We ran PBE0 on Hf7Ru(P2O7)8 (P1) and found that its mean atomic volume is 14.7 Å³ per atom.
When CdCa2Se3 (Cc) is calculated with r2SCAN+rVV10, the net magnetization is 0.00 Bohr magnetons per atom.
When ZrTe2 (Fd-3m) is calculated with DFT-r2SCAN, the mean atomic volume is 32.5 Å³ per atom.
When alpha-zinc metaphosphate is calculated with DFT-HSE06, the computed band gap Eg is 7.08 eV.
We ran DFT-r2SCAN on the (111) facet of MnCu3Te4 (P-43m) and found that its r2SCAN-calculated adsorption energy E_ads for H2O is -0.72 eV.
When the (010) surface of BaGa2GeSe6 (P1) is calculated with band alignment in G0W0 (on r2SCAN's bands) (remark: from the mean of two faces 1.1 eV apart), the ionization energy (G0W0) is 6.87 eV and the E_vac − E_CBM (G0W0, most stable face) is 3.67 eV.
When niobium arsenide (NbAs) (P-6m2) is calculated with DFT-r2SCAN, the elastic shear modulus is 104 GPa and the Young's modulus is 259 GPa.
We ran DFT-r2SCAN on GdNa3I2Br4 (C2) and found that its density is 3.84 g cm⁻³, its energy above the convex hull of competing phases is 6 meV per atom and its atomisation energy per atom is 3.31 eV per atom.
We ran DFT-r2SCAN on Al2PtHf6 (P-62m) and found that its elastic shear modulus is 71 GPa and its Young's modulus is 180 GPa.
When the (110) facet of nickel metavanadate (NiV2O6) (P-1) is calculated with r2SCAN+U, the γ_surf is 0.56 J m⁻².
We ran r2SCAN+rVV10 on FeBiRa2S5 (Pnma) and found that its heat of formation is -1.40 eV per atom.
When the (210) facet of TiNiTeO6 (P42nm) is calculated with DFT-r2SCAN (remark: may be polar), the γ_surf is 1.28 J m⁻².
We ran r2SCAN+rVV10 on Pb3Sc5 (P63/mcm) (remark: the magnetic order is undecided) and found that its net magnetization is 0.05 Bohr magnetons per atom.
When Ga3SiCN3 (Pm) is calculated with r2SCAN+rVV10, the computed band gap Eg is 3.05 eV.
When AsTeSe (C2/m) is calculated with r2SCAN+rVV10, the mean atomic volume is 28.2 Å³ per atom.
When the (20-1) surface of Mg7Tl5 (C2/m) is calculated with r2SCAN+rVV10, the γ_surf is 0.65 J m⁻².
When Sc4NiZn3Ag8F28 (P-1) is calculated with DFT-r2SCAN, the density is 5.01 g cm⁻³, the energy above the convex hull of competing phases is 11 meV per atom and the atomisation energy per atom is 4.30 eV per atom.
When BaNd2S4 (I-42d) is calculated with DFT-HSE06, the mean atomic volume is 24.6 Å³ per atom.
When MgCa3Te4 (Cmmm) is calculated with DFT-HSE06, the heat of formation is -1.61 eV per atom.
We ran DFT-r2SCAN on the (321) surface of Sc3Ni2 (P-1) (no spin) and found that its WF is 3.47 eV.
We ran DFT-HSE06 on ZrMg4N4 (P-1) and found that its net magnetization is 0.00 Bohr magnetons per atom.
When CdAg2SiSe4 (I-42m) is calculated with DD-RSH-CAM with spin-orbit coupling, the computed band gap Eg is 1.79 eV.
When laurite (ruthenium disulfide) is calculated with HSE06 with spin-orbit coupling where it matters, averaged at 300 K, over all directions, the average hole effective mass (HSE06) is 2.34 m_0.
We ran DD-r2SCANH with spin-orbit coupling on CdAg2SiTeSe3 (Cm) and found that its DD-r²SCANH direct–fundamental gap difference Eg,dir − Eg is 0.00 eV.